DFT results

crystal  space group  system  functional  remark  result
monoclinic Ga₂Al₁₀As₃P₅Sb₄  Cm, monoclinic  -  GGA-PBEsol  -  As–neighbour distance averaged over the 4 closest atoms 2.485 Å; P–neighbour distance averaged over the 4 closest atoms 2.418 Å
monoclinic SrAg₇Zn₅  C2, monoclinic  Cd_{Zn} (next to 6 Ag and 4 Zn), 1 in 10  vdW-DF  doubtful: it includes the strain energy of another functional's geometry  ΔE_sub 0.13 eV
monoclinic Zr₄NiSi₄  C2/m, monoclinic  -  HSE  doubtful: the average over energy may be far from the value at the Fermi level itself, and can even change the other way  density of states N(E) averaged over approximately E_F ± 0.4 eV 0.377 states/eV per atom
hexagonal Fe₃As  P6₃/mmc, hexagonal  (10-10)-oriented surface, 8.7 Å film  mBEEF  doubtful: it includes the strain energy of another functional's geometry  surface formation energy 0.81 J m-2
monoclinic Ti₃Se₄  C2/m, monoclinic  (110)-oriented surface, 10.0 Å film  HSE  -  density of states N(E) averaged over approximately E_F ± 0.2 eV 0.286 states/eV per atom
monoclinic SnSiS₂Te₂  P2₁, monoclinic  -  PET-OMat-S+D3(BJ) (machine-learned potential)  -  Hill shear modulus 8.28 GPa; Young's modulus E in the Hill approximation 20.80 GPa; max. Γ phonon freq. (computed cell) 508.3 1/cm; excess enthalpy over a mechanical mixture of P21/c SiSTe and P21/c SnSTe 2.851 meV per atom; VRH Poisson's ratio 0.255
CdHgS2  Pna21  (100) surface, 3.6 Å film  HSE  -  electron affinity χ 3.78 eV
hexagonal CaPd₄Ga₆  P-6m2, hexagonal  Au_{Pd} (9-fold site), 1 in 12  rev-vdW-DF2  doubtful: it includes the strain energy of another functional's geometry  ΔE_sub 0.56 eV
monoclinic Sc₃In₃Ga₂N₈  C2/m, monoclinic  V_{In}[0] (site 1 of 2), 48-atom cell  HSE  -  calculated widest band gap in the vicinity of the Fermi level 1.392 eV; calculated ε(lowest unoccupied) − ε(highest occupied) 0.000 eV; cell spin magnetic moment 3 Bohr magnetons; maximum local spin moment 0.576 Bohr magnetons
monoclinic Zn₃Mo₂O₉  P2₁/m, monoclinic  S_{O} (site 5 of 7), 1 in 36  HSE  -  lattice constant a 7.858 Å; cell length b 7.124 Å; c-axis length 8.524 Å; average distance from the impurity site to the 2 nearest atoms 2.262 Å; change in cell volume per atom 0.912 %
CrPt4PdP  P4/mmm  neutral Pd-on-P antisite, 28-atom cell  GGA-PBEsol  -  density of states N(E) averaged over approximately E_F ± 0.4 eV 0.793 states/eV per atom; DOS spin polarization near E_F 56.82 %; cell spin magnetic moment 10.06 Bohr magnetons; maximum local spin moment 2.633 Bohr magnetons
tetragonal MnCo₄  I4/m, tetragonal  (110)-oriented surface, 7.7 Å film  HSE12  -  work function Φ 4.25 eV